Calculations on Ir_In× in Ir₇In (space group No. 225) (32-atom cell, In-rich growth conditions) with LDA (remark: doubtful) yield a formation energy of -0.2 eV.

With HSE, we obtain for N substituting for O in La5Si3O (space group P63/mcm) (1 in 4) a density of states within about 0.4 eV of the Fermi level of 0.361 states/eV per atom.